Al4ZrTi2O12 (R-3); DFT (PBEsol); energy of mixing from Al4Ti3O12 and Al4Zr3O12 in the R-3 structure -25.04 meV/atom